r2SCAN meta-GGA predicts that Sr2CuTe2F2 (P-4m2) has a vibrational free energy (50 K) of 27 meV/atom, a vibrational free energy (100 K) of 22 meV/atom, a vibrational free energy (200 K) of 0.0 meV/atom, a vibrational free energy (298 K) of -34 meV/atom, a vibrational free energy (600 K) of -179 meV/atom and a vibrational free energy (1000 K) of -432 meV/atom.
r2SCAN+rVV10 gives CsNaSe (P4/nmm) (at 300 K) a frequency below which heat is carried (50%) of 30 cm-1 and a frequency below which heat is carried (90%) of 115 cm-1.
r2SCAN+U predicts that olivine NiPO4 has a rms displacement at 298 K (Ni, a) of 0.066 Å, a rms displacement at 298 K (Ni, b) of 0.066 Å, a rms displacement at 298 K (Ni, c) of 0.068 Å, a rms displacement at 298 K (P, a) of 0.062 Å, a rms displacement at 298 K (P, b) of 0.066 Å and a rms displacement at 298 K (P, c) of 0.068 Å.
HSE06+SOC predicts that Cu2HgSiTe3S (Cm) has a undoped carriers of each sign (600 K) of 1.5e+16 per cm³ and a undoped carriers of each sign (900 K) of 3.2e+17 per cm³.